olivine Fe2GeS4: theory against experiment

Band gap
- calculated, HSE06: 2.09 eV
- calculated, r2SCAN: 0.33 eV
- lab: 1.36 eV (direct)